crystal  symmetry  method  result
tetragonal Rh₄Zn intermetallic  I4/m, tetragonal  r²SCAN  R at λ = 450 nm 73 %; R at λ = 550 nm 76 %; R at λ = 633 nm 77 %; R at λ = 650 nm 77 %
monoclinic Ti₂TeS₆  C2/m, monoclinic  r2SCAN+rVV10  DOS effective mass m*_DOS (holes) 0.83 m₀; VB effective density of states at 300 K 1.9e+19 per cm³; splitting of the top two valence bands 0.67 eV